r2SCAN predicts that Sc2PdSi (Amm2) has a mean Bader basin volume (Sc) of 11.5 Å³, a mean Bader basin volume (Pd) of 26.3 Å³ and a mean Bader basin volume (Si) of 25.1 Å³.